First-principles data

Formula & Symmetry & System & Theory & Remark & Result \\
\hline
3-cation-layer unsupported (011) slab of polar Pmn2_1 HfO2 & - & 3.4 × 5.1 × 3.8 Å cell setting, bare surfaces identified by the as-cleaved polarization direction & one-shot HSE06 on r2SCAN+rVV10 orbitals and geometries & not checked against measurements; the film left that phase as it relaxed, and what it became depends on the search; the k-mesh can miss a band edge & ionisation energy of the positively polarised face 7.58 eV; ionization energy (IE) at the face with negative polarization charge 7.58 eV; EA of the positively polarized surface 1.86 eV; EA (negative polar face) 1.86 eV; theoretical energy band gap (counting any surface states) 5.72 eV \\
CoSi2 & Fm-3m & randomly placed P atoms on Si sites, 2.9 per 100 lattice sites, or 4% of the Si sites & r2SCAN on PBEsol geometries & - & N(E_F) 0.28 states/(eV atom) \\